Mg/Ge co-doped zinc-blende GaN (8.33% Mg and 8.33% Ge, as fractions of cation sites), fully relaxed, single Ga40Mg4Ge4N48 SQS by HSE06 on r2SCAN+rVV10 geometries (remark: not checked against measurements) => total energy difference with respect to the wurtzite phase 3.9 meV per formula unit
sphalerite-structure AlN:Nd (4.17 at.% of cations), fully relaxed, single Al46Nd2N48 SQS by PBEsol (remark: not checked against measurements) => total energy difference with respect to the wurtzite phase 50.0 meV per formula unit